Computed values

SrHfIr2Al in I-4m2
functional: PBEsol
formation enthalpy: -0.67 eV per atom

La$_3$FeSb in #99
functional: r2SCAN
volume per atom: 28.8 Å³/atom

YAuP in #187
functional: HSE06
incompressibility: 111 GPa

MgNb$_2$Ni$_3$ in #123, (001) biaxial strain, ε = +1.6%
functional: HSE06
remark: without LO-TO splitting
top zone-centre optical mode: 278 1/cm